formula & system & theory & remark & result \\
\hline
Cl-for-O substitution in amorphous Ga-Zn oxide with 5 Ga to every 1 Zn & O site, d(Ga–O) = 1.83, 1.84, 1.92 Å in the defect-free cell & DD-PBE0 & a learned potential made the glass; not checked against measurements; one site in one model & reaction energy of filling the O vacancy (negative if favourable) (from ½Cl2, charge 0 when empty and +1 when filled, Fermi level at the conduction band minimum) 0.86 eV; reaction energy of filling the O vacancy (negative if favourable) (from ½Cl2, charge +2 when empty and +1 when filled, Fermi level at the conduction band minimum) -2.79 eV \\
one F atom replacing one O atom in a-InGaZnO4 at a reduced density of 4.75 g/cm³ & on O site, pre-defect bond distances to Ga/In/In = 1.83/2.10/2.21 Å & HSE06 (relaxed in HSE06) & a learned potential made the glass; not checked against measurements; one site in one model & reaction energy of filling the O vacancy (negative if favourable) (from ½F2, charge 0 when empty and +1 when filled, Fermi level at the conduction band minimum) -3.55 eV; reaction energy of filling the O vacancy (negative if favourable) (from ½F2, charge +2 when empty and +1 when filled, Fermi level at the conduction band minimum) -5.15 eV \\
Cl-for-O substitution in amorphous Ga-Zn oxide with 1 Ga to every 5 Zn & 4-fold O site, pre-defect Zn–O distances 1.82/2.05/2.12/2.18 Å & DD-PBE0 & a learned potential made the glass; not checked against measurements; one site in one model & reaction energy of filling the O vacancy (negative if favourable) (from ½Cl2, charge 0 when empty and +1 when filled, Fermi level at the conduction band minimum) -1.56 eV; reaction energy of filling the O vacancy (negative if favourable) (from ½Cl2, charge +2 when empty and +1 when filled, Fermi level at the conduction band minimum) -2.92 eV \\
a-InGaZnO (In:Ga:Zn = 4:1:1) with one O atom replaced by Cl & O site originally coordinated by Ga (2.07 Å) and three In (2.18, 2.19 and 2.20 Å) & r2SCAN & a learned potential made the glass; not checked against measurements; one site in one model & reaction energy of filling the O vacancy (negative if favourable) (from ½Cl2, charge +2 when empty and +1 when filled, Fermi level at the conduction band minimum) -0.47 eV \\